{"formula": "Si(100)-(2×1), with one NH2 and one H on each dimer, and every NH2 on the same side of the row versus amorphous SiO2 with 4.1 OH per nm²", "case": "initial uptake of tetrakis(ethylmethylamido)hafnium with no inhibitor, at 10 Pa precursor", "xc": "transition-state theory on ωB97M-V//r2SCAN+rVV10 (no better than guessing on published processes)", "remark": "r2SCAN+rVV10 missed its lab check on sticking probabilities; first steps on ideal surfaces, not a film's selectivity; one patch of a glass that a learned potential made; the slab has a lower form; this approach missed its lab check on selectivity; uptake on SiO2 may be too high", "log₁₀ uptake-rate ratio, nitrided Si to SiO2, at 150 °C": -0.7, "log₁₀ uptake-rate ratio, nitrided Si to SiO2, at 250 °C": -2.2, "log₁₀ uptake-rate ratio, nitrided Si to SiO2, at 350 °C": -3.3}